We ran RPBE on cubic CdHg₃Te₄ (P4̄3m, no. 215) and found that its V/N is 38 Å3/atom. When the (0001) facet of α-quartz silicon dioxide (P3₂21, no. 154) (5.5-Å-thick slab) is calculated with PBE, the electron affinity is 4.7 eV. In experiments on SiO2 (amorphous), the electron affinity is 0.9 eV (300 K, approximate). When neutral P on the In site (next to 4 P) in tetragonal In₂PSb (P4̄m2, no. 115) (32-site supercell, all Δμ = 0 relative to the elemental phases) is calculated with WC (remark: doubtful: it includes the strain energy of another functional's geometry), the formation enthalpy is 1.9 eV. When orthorhombic Co₃Pd (Pmmm, no. 47) is calculated with MEAM (force field) (remark: without LO-TO splitting), the highest-frequency Γ mode without LO–TO splitting is 321 1/cm. When the (010) facet of monoclinic Bi₃SbSeTe₅ (Cm, no. 8) (8.6-Å-thick slab) is calculated with PBE+D3 (remark: doubtful: it includes the strain energy of another functional's geometry), the specific surface energy is 0.5 J m-2. We ran HSE06@PBE on a two-dimensional crystal of monoclinic BiSb₃Se₂Te₄ (Pm, no. 6) (1-layer slab) and found that its computed Eg (direct) is 1.384 eV. We ran PBE on KCrSbAsS7 (P1) and found that its maximum site-projected spin moment is 2.491 μB. When a neutral Os vacancy in MoSi2-type Al₂Os (Os-rich chemical potentials, 27 atoms per supercell, biaxial ε∥ = -1.6% in (001)) is calculated with LAK (remark: doubtful: it includes the strain energy of another functional's geometry), the formation enthalpy is 3.4 eV. We ran PBE+D3(BJ)+U on a Cu dopant on a Hg site in trigonal Cd₂HgS₃ (P3m1, no. 156) (1 out of 4) (remark: doubtful) and found that its net magnetic moment of the simulation cell (spin only) is 0.444 μB and its maximum site-projected spin moment is 0.118 μB. When the (100) facet of monoclinic CoCu (C2/m, no. 12) (8.1-Å-thick slab) is calculated with PBEsol, the magnetic moment is 0.8 μB/atom. We ran AM05 on a Te dopant on a Br site in a sheet of AuBr (gold monobromide) (5.56% Te substitution) (remark: doubtful: the cells may differ in a second way, such as a distortion that only some of them made, so their differences needn't come from the stated change) and found that its computed largest energy gap near the Fermi level is 1.931 eV and its computed ε(lowest unoccupied) − ε(highest occupied) is 0.156 eV. We ran LDA on tetragonal InN₂Sc (P4/mmm, no. 123) and found that its V/N is 12 Å3/atom. When the (110) facet of tetragonal CoFe₂Pd (P4/mmm, no. 123) (7.8-Å-thick slab) is calculated with PBE, the magnetic moment is 2.0 μB/atom. We ran PBEsol on the (010) facet of monoclinic AlAsGa₂P₂ (Cm, no. 8) (7.8-Å-thick slab) and found that its electron affinity is 4.3 eV. When a sheet of GaS (R-3m) (2 layers) is calculated with PBE+D4, the electron affinity is 3.9 eV. When Mg3Zn2O5 (Immm) is calculated with HSE06@PBE, the computed E_gap is 4.3 eV.